TcRuAl2 (space group P4/nmm) was studied in DFT-PBEsol, where its net magnetic moment equals 0.00 μB per atom.
Within r²SCAN+D4, ThTi2O6 (space group C2/m) is found to have a net magnetic moment of 0.00 μB per atom.
CaPt₃P (space group P4mm) was studied in DFT-r2SCAN, where its net magnetic moment equals 0.00 μB per atom.
Cs₃VO₃Se (space group R3c) was studied in r²SCAN+rVV10, where its net magnetic moment equals 0.00 μB per atom.
Mg₃GaN (space group Pm3̄m) was studied in DFT-r2SCAN, where its net magnetic moment equals 0.00 μB per atom.
Within r²SCAN+rVV10, ZnIn2I4 (space group P21) is found to have a net magnetic moment of 0.00 μB per atom.
CaIn₂P₂ (space group P6₃/mmc) was studied in r²SCAN+rVV10, where its net magnetic moment equals 0.00 μB per atom.
Within DFT-r2SCAN, InNbS₂ (space group P6̄m2) is found to have a net magnetic moment of 0.00 μB per atom.
Within DFT-r2SCAN, SrO (space group P6₃/mmc) is found to have a net magnetic moment of 0.00 μB per atom.
Within DFT-r2SCAN, KBaNb₂O₆ (space group P4/mmm) is found to have a net magnetic moment of 0.00 μB per atom.
Within DFT (LDA), KNbSiO₅ (space group P4₁) is found to have a net magnetic moment of 0.00 μB per atom.
Tl₂TeO₄ (space group C2/c) was studied in DFT-r2SCAN, where its net magnetic moment equals 0.00 μB per atom.
Within DFT-r2SCAN, NbSeS (space group Cm) is found to have a net magnetic moment of 0.00 μB per atom.
Within DFT-r2SCAN, CaBN (space group I4/mmm) is found to have a net magnetic moment of 0.00 μB per atom.
InHfF₇ (space group Cmcm) was studied in DFT-r2SCAN, where its net magnetic moment equals 0.00 μB per atom.
Li₄TiGe₃B₄O₁₆ (space group P2) was studied in DFT-r2SCAN, where its net magnetic moment equals 0.00 μB per atom.
Within DFT-r2SCAN, Sr₃BiBr₃ (space group Pm3̄m) is found to have a net magnetic moment of 0.00 μB per atom.
Within DFT-r2SCAN, HfCrB₄ (space group Cmmm) is found to have a net magnetic moment of 0.00 μB per atom.
Y₃AsS₂ (space group Immm) was studied in DFT-r2SCAN, where its net magnetic moment equals 0.00 μB per atom.
ordered Ba₀.₅Ca₀.₅TeS₃ (space group R3) was studied in DFT-r2SCAN, where its net magnetic moment equals 0.00 μB per atom.
Within r²SCAN+rVV10, NaAl₂Si₂ (space group P3̄m1) is found to have a net magnetic moment of 0.00 μB per atom.
Within DFT-r2SCAN, SrAgH₃ (space group Pm3̄m) is found to have a net magnetic moment of 0.00 μB per atom.
LuTeCl (space group Pmmn) was studied in vdW-DF3-opt2, where its net magnetic moment equals 0.00 μB per atom.
Within r²SCAN+rVV10, Na₃NiGaSi (space group P3̄m1) is found to have a net magnetic moment of 0.00 μB per atom.
Y3AlO (space group Pm-3m) was studied in DFT-r2SCAN, where its net magnetic moment equals 0.00 μB per atom.
Within DFT-r2SCAN, M′-type NdTaO₄ (remark: 4f moments left out) is found to have a net magnetic moment of 0.00 μB per atom.
Li₃BO₃ (space group P6₃/m) was studied in r²SCAN+rVV10, where its net magnetic moment equals 0.00 μB per atom.
Within r²SCAN+rVV10, Y₂C₂HCl (space group C2/m) is found to have a net magnetic moment of 0.00 μB per atom.
Zn2As3Br (space group C2/c) was studied in DFT-HSE06, where its net magnetic moment equals 0.00 μB per atom.
Bi4SnTe7 (space group P-3m1) was studied in rev-vdW-DF2, where its net magnetic moment equals 0.00 μB per atom.
LiCu₂(BF₄)F₄ (space group P2₁/c) was studied in r²SCAN+rVV10, where its net magnetic moment equals 0.00 μB per atom.
Within DFT-r2SCAN, Ni₂ZrGe (space group P6₃/mmc) (remark: the magnetic order is undecided) is found to have a net magnetic moment of 0.07 μB per atom.